rev-vdW-DF2 run on α-cristobalite SiO2(101) with 4.9 single silanols per nm², band of the torsion of OH bonded to Si (one mode per cell) at the reacting site before the step Hf-O-H* + InMe3 → Hf-O-InMe2* + CH4 (earlier: HfCl4 binds at O-H and loses Cl as HCl, then H2O replaces the grafted group's Cl with OH, releasing HCl (three times)), 1.6 nm² cell (remark: such values missed their lab check in r2SCAN+rVV10) finished: harmonic vibrational frequency = 798 cm-1
GGA-PBEsol run on hydroxylated α-Al2O3(0001) surface with 15.3 bridging OH groups per nm², band of the bend of OH bonded to two Al (mixed with the Mo-F stretch of F bonded to Mo; the 4th highest in wavenumber of 4 such; one mode per cell) at the reacting site before the step O-H* + O-MoF5* → (O)2MoF4* + HF (earlier: MoF6 binds at O-H and loses F as HF), 1.4 nm² cell (remark: such values missed their lab check in r2SCAN+rVV10; less sure, as it couples to atoms that were held) finished: harmonic vibrational frequency = 712 cm-1